[PBE+D3(BJ)] Al3B5As8 in No. 6: average distance from the As site to the atoms in its nearest-neighbour shell = 2.074 Å